crystal; functional; remark; result
CdSe/ZnSeTe (Te fraction 0.6875) heterojunction, (001) orientation, at the in-plane lattice constant of ZnTe; HSE06 with spin–orbit coupling; -; "Ec(ZnSe0.3125Te0.6875) - Ec(CdSe) 0.926 eV; Ev(CdSe) - Ev(ZnSe0.3125Te0.6875) -0.665 eV; theoretical band gap Eg of CdSe 1.38 eV; theoretical band gap Eg of ZnSe0.3125Te0.6875 1.64 eV"
GaAsSb (Sb fraction 0.9375)/Al0.75Ga0.25As0.0625Sb0.9375 heterojunction, (001) orientation, at the in-plane lattice constant of GaSb; HSE06 with spin–orbit coupling; -; "Ec(Al0.75Ga0.25As0.0625Sb0.9375) - Ec(GaAs0.0625Sb0.9375) 0.547 eV; Ev(GaAs0.0625Sb0.9375) - Ev(Al0.75Ga0.25As0.0625Sb0.9375) 0.365 eV; theoretical band gap Eg of GaAs0.0625Sb0.9375 0.500 eV; theoretical band gap Eg of Al0.75Ga0.25As0.0625Sb0.9375 1.41 eV"
Ge/InAlAs (In fraction 0.25) heterojunction, (110) orientation, at the in-plane lattice constant of GaAs; HSE06 with spin–orbit coupling; this method failed a lab check: barrier for electrons; Ec(In0.25Al0.75As) - Ec(Ge) 0.0208 eV
ZnCdSe (Zn fraction 0.375)/ZnSeTe (Te fraction 0.5) heterojunction, (001) orientation, at the in-plane lattice constant of InP; HSE06 with spin–orbit coupling; -; "Ec(ZnSe0.5Te0.5) - Ec(Zn0.375Cd0.625Se) 0.834 eV; Ev(Zn0.375Cd0.625Se) - Ev(ZnSe0.5Te0.5) -0.514 eV; theoretical band gap Eg of Zn0.375Cd0.625Se 1.62 eV; theoretical band gap Eg of ZnSe0.5Te0.5 1.94 eV"
GaAsSb (Sb fraction 0.5)/AlAs heterojunction, (001) orientation, at the in-plane lattice constant of In0.02Al0.98As; HSE06 with spin–orbit coupling; -; "Ec(AlAs) - Ec(GaAs0.5Sb0.5) -0.114 eV; Ev(GaAs0.5Sb0.5) - Ev(AlAs) 1.23 eV; theoretical band gap Eg of GaAs0.5Sb0.5 0.862 eV; theoretical band gap Eg of AlAs 1.98 eV"
Ge/Si0.8125Ge0.1875 on Si0.75Ge0.25(001); HSE06 with spin–orbit coupling; -; "Ec(Si0.8125Ge0.1875) - Ec(Ge) -0.404 eV; Ev(Ge) - Ev(Si0.8125Ge0.1875) 0.828 eV; theoretical band gap Eg of Ge 0.583 eV; theoretical band gap Eg of Si0.8125Ge0.1875 1.01 eV"
BaSn0.75Ge0.25O3/SrZrO3 heterojunction, (001) orientation, at the in-plane lattice constant of SrZrO3; a dielectric-dependent hybrid with spin–orbit coupling; this method failed a lab check: barrier for electrons; Ec(SrZrO3) - Ec(BaSn0.75Ge0.25O3) 3.33 eV
GaAs0.1875Sb0.8125/AlAs on In0.3375Al0.6625As(110); HSE06 with spin–orbit coupling; -; "Ec(AlAs) - Ec(GaAs0.1875Sb0.8125) 0.0770 eV; Ev(GaAs0.1875Sb0.8125) - Ev(AlAs) 1.31 eV; theoretical band gap Eg of GaAs0.1875Sb0.8125 0.486 eV; theoretical band gap Eg of AlAs 1.88 eV"
GaAsSb (Sb fraction 0.5)/Al0.9375Ga0.0625As0.625Sb0.375 heterojunction, (001) orientation, at the in-plane lattice constant of InP; HSE06 with spin–orbit coupling; -; "Ec(Al0.9375Ga0.0625As0.625Sb0.375) - Ec(GaAs0.5Sb0.5) 0.311 eV; Ev(GaAs0.5Sb0.5) - Ev(Al0.9375Ga0.0625As0.625Sb0.375) 0.470 eV; theoretical band gap Eg of GaAs0.5Sb0.5 0.741 eV; theoretical band gap Eg of Al0.9375Ga0.0625As0.625Sb0.375 1.52 eV"
β-(In0.125Ga0.875)2O3/β-Ga2O3 heterojunction, (−201) orientation, at the in-plane lattice constant of β-Ga2O3; a dielectric-dependent hybrid with spin–orbit coupling; -; "Ec(β-Ga2O3) - Ec(β-(In0.125Ga0.875)2O3) 0.0345 eV; theoretical band gap Eg of β-(In0.125Ga0.875)2O3 4.87 eV; theoretical band gap Eg of β-Ga2O3 5.05 eV"
PbTiO3/NaTa0.25Sb0.75O3 heterojunction, (001) orientation, at the in-plane lattice constant of LSAT; a dielectric-dependent hybrid with spin–orbit coupling; this method failed a lab check: barrier for electrons; Ec(NaTa0.25Sb0.75O3) - Ec(PbTiO3) 0.169 eV
AlP0.1875Sb0.8125/GaSb on GaSb(001); HSE06 with spin–orbit coupling; -; "Ec(GaSb) - Ec(AlP0.1875Sb0.8125) -0.184 eV; Ev(AlP0.1875Sb0.8125) - Ev(GaSb) -0.534 eV; theoretical band gap Eg of AlP0.1875Sb0.8125 1.31 eV; theoretical band gap Eg of GaSb 0.589 eV"